Calculated properties

Q: What does harmonic transition-state theory on rev-vdW-DF2 give for the reaction cyclo[C(CH(CH3)2)CHCHC(CH3)(O)CHCH]* → cymene* + O* on Ru(10-15) (cymene: p-cymene) (remark: this method missed its lab check on barriers)?
A: The log10 of the forward rate constant in s⁻¹ at 200 °C is 10.4, the log10 of the forward rate constant in s⁻¹ at 300 °C is 10.8, the log10 of the forward rate constant in s⁻¹ at 400 °C is 11.1 and the common logarithm of the rate constant of the back reaction in s⁻¹ per site, at 300 °C and unit coverages is -1.4.

Q: What does harmonic transition-state theory on rev-vdW-DF2 give for the decomposition of the BN adsorbate to B and N adatoms on mixed Al/Ir-terminated IrAl(110) (remark: this method missed its lab check on barriers)?
A: The log10 of the forward rate constant in s⁻¹ at 200 °C is -4.1, the log10 of the forward rate constant in s⁻¹ at 300 °C is -1.1, the log10 of the forward rate constant in s⁻¹ at 400 °C is 1.0 and the common logarithm of the rate constant of the back reaction in s⁻¹ per site, at 300 °C and unit coverages is 4.3.

Q: What does CCSD(T)//ωB97X-D3(BJ) give for the gas-phase dissociative electron attachment e⁻ + SnHEt2 → SnEt2 + H⁻ (remark: not checked against measurements)?
A: The 0 K thermochemical limit for the reaction is 1.25 eV.

Task: estimate the ωB97M-V//PBE0-D3(BJ) result for the gas-phase reaction BCl(NH2)2 → B(NH2)2 + Cl (remark: not checked against measurements).
Answer: bond dissociation enthalpy (BDE) at 298 K 526.2 kJ/mol, Gibbs free energy of reaction at 298 K and 1 bar 485 kJ/mol, Gibbs free energy of reaction at 500 K and 1 bar 457 kJ/mol and Gibbs free energy of reaction at 700 K and 1 bar 429 kJ/mol

Q: What does ωB97M-V//PBE0-D3(BJ) give for the gas-phase reaction SiMe3(NEt2) → SiMe2(NEt2) + Me?
A: The bond dissociation enthalpy (BDE) at 298 K is 387.9 kJ/mol, the Gibbs free energy of reaction at 298 K and 1 bar is 339 kJ/mol, the Gibbs free energy of reaction at 500 K and 1 bar is 305 kJ/mol and the Gibbs free energy of reaction at 700 K and 1 bar is 271 kJ/mol.

Task: estimate the r²SCAN result for an O atom (bonded to 2 Ga and 1 Zn; 2.85 Å from the defect) at an O vacancy holding one H (charge -1; as H on metal; the missing O was bonded to 2 In and 2 Zn; nearest metals In at 1.5 Å, In at 2.1 Å, Zn at 2.5 Å, Zn at 2.6 Å and Ga at 3.9 Å) in a-InGaZnO$_4$ at a low density of 5.24 g/cm³ (remark: not checked against measurements; a learned potential made the glass; metals trap two of the electrons, and in HSE06 such forms are almost never as stable as charge +1; without the cell's charged background, about 0.2 eV higher per unit of positive charge; with the core hole its sign may differ).
Answer: O 1s binding energy shift in the initial-state approximation, relative to the O mean in the pristine film 0.26 eV and O 1s binding energy shift in the initial-state approximation, relative to the same atom without the defect 0.04 eV

Q: What does ωB97X-D3(BJ) give for gaseous ZrOBr⁻ (singlet, anion of: bromooxozirconium)?
A: The R_Zr–O is 1.750 Å, the R_Zr–Br is 2.595 Å and the angle Br-Zr-O is 114 °.

Q: What does HSE06-D3(BJ)//r2SCAN+rVV10 give for the reaction GaCl3(NH3)2* + 3 H* (on O) → Ga vacancy holding 3 H + GaCl3(NH3)2(g) at a top Ga atom (originally bonded to 3 O) on Ga$_2$O$_3$(010) (β phase, bare surface) (1.37 nm² cell) (remark: not checked against measurements; a state may be metastable; the surface is metastable, as it has a lower form)?
A: The E$_{des}$(etch product) is 3.51 eV.

Task: estimate the HSE06 on r2SCAN+rVV10 geometries result for Hf$_{0.5}$Zr$_{0.5}$O$_2$ in the polar orthorhombic Pca2_1 structure with Al replacing 3.12% and Y replacing 3.12% of the cations, charge-balanced by vacancies on 1.56% of the O sites (stress-free, one quasi-random Hf15Zr15AlYO63 cell, uniform polarization reversal with oxygen crossing the cation planes, through Pbcm).
Answer: calculated band gap (at the transition state) 5.1 eV

Task: estimate the transition-state theory on optB88-vdW//r2SCAN+rVV10 (no better than guessing on published processes) result for the initial uptake of dichlorobis(cyclopentadienyl)hafnium after the inhibitor bis(dimethylamino)dimethylsilane (100 Pa; a full layer wherever it stays) on bare Cu(111) vs. a-HfO$_2$ (6.7 OH/nm²) (precursor at 10 Pa) (remark: r2SCAN+rVV10 missed its lab check on sticking probabilities; first steps on ideal surfaces, not a film's selectivity; one patch of a glass that a learned potential made; the limits are for a further step that takes 1 s or no time; this approach missed its lab check on selectivity; uptake on Cu(111) may be too high; uptake on HfO2 is rough).
Answer: log10 uptake-rate ratio, Cu(111) over HfO$_2$, at 150 °C (lower bound) 5.6, log10 uptake-rate ratio, Cu(111) over HfO$_2$, at 250 °C (lower bound) 1.8, log10 uptake-rate ratio, Cu(111) over HfO$_2$, at 350 °C (lower bound) 1.0, upper estimate of log10 of the uptake rate on Cu(111) relative to HfO$_2$ at 150 °C 12.9, upper estimate of log10 of the uptake rate on Cu(111) relative to HfO$_2$ at 250 °C 9.9 and upper estimate of log10 of the uptake rate on Cu(111) relative to HfO$_2$ at 350 °C 8.0

Q: What does rev-vdW-DF2 give for Co/Si-terminated CoSi(100) with one Co atom 3.0 Å below the surface replaced by Al?
A: The height of the aluminum atom over the uppermost atoms of the pristine surface is -2.89 Å, the deviation of the aluminum atom from the regular lattice position is 0.18 Å, the shortest d(Al–Co) is 2.48 Å, the shortest d(Al–Si) is 2.48 Å, the atoms-in-molecules (AIM) charge of aluminum is 2.00 e and the greatest distance moved by a host atom is 0.35 Å.

Task: estimate the r²SCAN result for wurtzite ZnO with hafnium substituted on 2.08% of cation sites and a compensating cation-vacancy concentration of 2.08% of cation sites (stress-free, one quasi-random Zn46HfO48 cell, single domain) (remark: the same calculation in r2SCAN+rVV10 missed its lab check).
Answer: piezoelectric coefficient d$_{33}$ 14.9 pm/V, piezoelectric coefficient d$_{31}$ -6.5 pm/V, piezoelectric coefficient d$_{15}$ -12.4 pm/V and effective piezoelectric coefficient d33,f of a clamped film along c 7.83 pm/V